Computed values

Crystal  Space group  Theory  Result
InBaSiH  P3m1, #156  r2SCAN with spin–orbit coupling  spin-orbit-induced spin splitting in the valence band 0.00 meV; spin splitting Δ<sub>CB</sub> 11 meV; conduction-band spin-splitting coefficient α 0.57 eV Å
Ga<sub>27</sub>As<sub>26</sub>N  F-43m, #216  r2SCAN with spin–orbit coupling  spin-orbit-induced spin splitting in the valence band 0.00 meV; spin splitting Δ<sub>CB</sub> 0.00 meV